DFT results

Q: What does transition-state theory with Eckart tunneling on ωB97M-V//ωB97X-D3(BJ) give for the gas-phase reaction MoCl₅ + H₂O₂ → Mo(OOH)Cl₄ + HCl (remark: this method missed its lab check on rates)?
A: The log10 of the reaction probability per collision (100 °C, high-pressure limit) is -8.3, the log10 of the reaction probability per collision (200 °C, high-pressure limit) is -7.7, the log10 of the reaction probability per collision (300 °C, high-pressure limit) is -7.3 and the log10 of the reaction probability per collision (400 °C, high-pressure limit) is -6.9.

Task: estimate the r²SCAN+rVV10 result for a single Ag adatom on Cu(111) (remark: this method missed its lab check on barriers).
Answer: hopping diffusion barrier in the easiest direction 0.043 eV

Q: What does r²SCAN+rVV10 give for wurtzite AlN with In on 16.7% of the cation sites ((0001) film at +3% biaxial strain, one quasi-random Al40In8N48 cell, single domain) (remark: this method missed its lab check)?
A: The piezoelectric constant d33,f of a clamped film (along its normal) is 6.86 pm/V.

Task: estimate the HSE result for a C atom (bonded to 3 C at 1.52 Å; 0.0 Å from the defect's centre; 1.2 Å into the 4H-SiC from the interface at the Si face (0001) of 4H-SiC) at a C dangling bond (backed by three C, a C on a Si site of the top layer) (charge +1; 1.2 Å into the 4H-SiC from the interface at the Si face (0001) of 4H-SiC) in a stack of SiO₂/4H-SiC (polar faces, model 4) (remark: one small model of the interface).
Answer: intrinsic-atomic-orbital (IAO) charge of C (ground state) 0.25 e

Q: What does rev-vdW-DF2 give for CCHCHCCC(ads) → CCHCHCC(ads) + C(ads) on Ru(10-11) (remark: not checked against measurements)?
A: The reaction energy (each species adsorbed separately) is -0.28 eV.

Q: What does GGA-PBEsol give for polar orthorhombic (Pca21) ZrO2 with Sm on 6.25% of the cation sites and compensating vacancies on 1.56% of the O sites (stress-free, one quasi-random Zr30Sm2O63 cell, uniform polarization reversal with the polar and spacer layers swapping roles) (remark: the same calculation in r2SCAN+rVV10 missed its lab check; real films switch at far lower fields)?
A: The intrinsic coercive field from the path's steepest slope (forward) is 7.7 MV/cm and the intrinsic coercive field from the path's steepest slope (backward) is 4.5 MV/cm.

Q: What does r²SCAN give for an O atom (bonded to 3 In; 3.16 Å from the defect) at an O vacancy (charge +2; the missing O was bonded to 4 In; nearest metals In at 2.3 Å, In at 2.3 Å, In at 2.5 Å, In at 3.0 Å and In at 3.2 Å) in amorphous In-Ga-O with In:Ga = 3:1 (remark: such values missed their lab check; a learned potential made the glass; includes a lasting rearrangement of the glass)?
A: The quadrupole coupling C_Q of ¹⁷O is 5.69 MHz and the field-gradient asymmetry η is 0.36.

Q: What does HSE06 on r²SCAN geometries give for an O atom (bonded to 1 Ga and 3 Zn at 1.97 to 2.03 Å) in amorphous phase of In-Ga-Zn-O with 3:1:2 cation stoichiometry (quenched structure 3, no defects) (remark: such values missed their lab check; a learned potential made the glass)?
A: The quadrupole coupling C_Q of ¹⁷O is -2.70 MHz.